DFT results

compound; space group; case; functional; remark; result
hexagonal silicon carbide; P6_3mc, no. 186; interstitial hydrogen at a (0001) triple Shockley-type stacking fault, (5,3) in Zhdanov notation,, 4H polytype, Zhdanov notation read towards the Si face, charge state +1; r²SCAN (VASP); "not checked against measurements; a relaxation didn't converge; uncertain by about 0.01 eV from the potential step across the fault"; guest–fault segregation energy from the favourable side of the polar fault, lowest site near its centre, negative if bound 0.074 eV
Hf; P63/mmc; interstitial C at the I2 stacking fault on (0001); RPBE on r²SCAN geometries; not checked against measurements; segregation energy for the most stable site in the planar fault, with negative values meaning binding -0.090 eV
Co/Si-terminated CoSi(100) with one Co atom 0.9 Å below the surface replaced by Zr; -; off-site relaxation of Zr; rev-vdW-DF2; "this method missed its lab check on pure metals; run without spin, though it may be magnetic; a host atom moved far off its site"; segregation energy relative to the equivalent site 4.3 Å below the surface (negative if this site is favored) -3.11 eV